DFT results

1. La3CSb (P63/mmc), (10-10) surface: r2SCAN surface formation energy 0.54 J m⁻²
2. TaI2Cl2 (013) surface (#71): r2SCAN+rVV10 surface formation energy 0.16 J m⁻²
3. cesium dititanate (111) surface (#12): r2SCAN surface formation energy 0.41 J m⁻²
4. BaIn2Ge2 (P-3m1), (11-21) surface: r2SCAN+rVV10 surface formation energy 0.75 J m⁻²
5. Sr3Al2Ge4 (C2/m), (10-1) surface: r2SCAN surface formation energy 0.71 J m⁻²
6. Al5Sb3Te3 (13-3) surface (#8): r2SCAN (remark: may be polar) surface formation energy 0.57 J m⁻²
7. Zn5Al2S8 (310) surface (#119): r2SCAN+rVV10 (remark: perhaps lowered by a distortion) surface formation energy 0.88 J m⁻²
8. Ba2CuGeSi2 (Fmmm), (012) surface: r2SCAN surface formation energy 0.73 J m⁻²
9. yttrium monoaluminate (121) surface (#62): r2SCAN surface formation energy 1.66 J m⁻²
10. alpha-titanium (20-21) surface: r2SCAN surface formation energy 2.21 J m⁻²; vs lab value: Ti (P63/mmc): mean surface energy 1.7 J/m²
11. WAl5 (0001) surface (#182): r2SCAN surface formation energy 1.74 J m⁻²
12. InGaSnO5 (10-1) surface (#10): r2SCAN surface formation energy 0.98 J m⁻²
13. BaZn (321) surface (#221): r2SCAN surface formation energy 0.44 J m⁻²
14. orthorhombic BaZn2As2 (011) surface: r2SCAN surface formation energy 0.68 J m⁻²
15. AlSiCN (10-11) surface (#156): r2SCAN+rVV10 (remark: may be polar) surface formation energy 3.48 J m⁻²
16. NaCa3RuO6 (11-20) surface (#167): r2SCAN surface formation energy 1.04 J m⁻²